Calculations on the (100) surface plane of RbAuSeS2 (C2/c) (film 9.1 angstroms in thickness) with HSE06 (remark: doubtful: the cells may differ in a second way, such as a distortion that only some of them made, so their differences needn't come from the stated change) yield an electron affinity χ of 2.81 eV.

Calculations on Sb_Te (6-fold site) in La2Te3MoO12 (Pnma) (sublattice concentration 1/12) with HSE06 yield a substitution energy E_sub of 0.35 eV.

Calculations on Ni2ZrGe2 (P4/nmm) with r2SCAN yield a formation enthalpy of -0.57 eV atom⁻¹.

With HISS, we obtain for the (010) surface plane of Ba2AgIn2 (C2/m) (film 5.2 angstroms in thickness) a vacuum work function of 2.44 eV.

With LDA, we obtain for Sr substituting for Na in NaHf2N3 (P-3m1) (1 in 4) (remark: doubtful: it includes the strain energy of another functional's geometry) a substitution energy E_sub of -0.99 eV.

Calculations on Ti_Sc in Sc2Pt9Ni (P4/mmm) (sublattice concentration 1/4) with PET-OMat-S (machine-learned potential) yield a substitution energy E_sub of 0.49 eV.

With PBEsol, we obtain for V_Si^{×} (next to 1 Pd, 6 Ru and 2 Zr) in Zr2Ru3PdSi3 (Amm2) (supercell size: 36 atoms, reference: pure elements) a defect formation enthalpy ΔH_f of 2.46 eV.

With PBEsol, we obtain for SrPt2Si (P3212) a near-Fermi-level density of states (DOS, window half-width ≈ 0.4 eV) of 0.389 states/eV per atom.

With r²SCAN+D3(BJ), we obtain for the (010) surface plane of In2AlNP2 (Imm2) (film 3.9 angstroms in thickness) an electron affinity χ of 3.72 eV.

Calculations on Cu_i^{×} in KB2SbO6 (R-3) (supercell size: 40 atoms, reference: pure elements) with BLYP (remark: doubtful: it includes the strain energy of another functional's geometry) yield a defect formation enthalpy ΔH_f of 2.66 eV.

Calculations on Cu substituting for Fe in ScFeSi (P4/nmm) (1 in 8) with optPBE-vdW (remark: doubtful: it includes the strain energy of another functional's geometry) yield a substitution energy E_sub of 0.51 eV.

With PBEsol, we obtain for a (001)-oriented film of sodium metathioantimonite (thickness ~11 Å, Ag replacing the outermost Na atoms) a calculated E_g^dir of 0.354 eV.

Calculations on Sr_Y (next to 6 Ag and 4 Au) in Y2AuAg3 (P4mm) (sublattice concentration 1/8) with r2SCAN yield a substitution energy E_sub of 0.93 eV.

With HSE06, we obtain for the (100) surface plane of Ag2AuVS4 (I-42m) (film 8.3 angstroms in thickness) an E_vac − E_VBM of 6.16 eV.

With LDA, we obtain for the (010) surface plane of CsTl4I5 (Immm) (film 10.6 angstroms in thickness) (remark: doubtful: it includes the strain energy of another functional's geometry) a specific surface energy of 0.15 J m-2.

Calculations on lanthanum aluminium oxide (Imma) with r2SCAN yield a formation enthalpy of -3.69 eV atom⁻¹. As measured, La2Al2O6 (R-3c) has a formation enthalpy of -3588 kJ/mol (298 K).